Computed values

O-site F dopant in a-InGaZnO₄ (270 K/ps quench), original O-site coordination: 1 Zn + 2 In at 1.93, 2.06 and 2.13 Å, respectively by DFT (r2SCAN) (remark: a learned potential made the glass; not checked against measurements; one site in one model; in a larger cell the conduction band may take its electrons) → transition level below conduction band (+1/-1) -1.20 eV